zinc-blende InAs, substitutional Gd impurity at the In site
functional: r2SCAN+rVV10
Gd–As nearest-neighbour bond length for charge 0: 2.76 Å
distance of the Gd atom from the lattice site, charge 0: 0.17 Å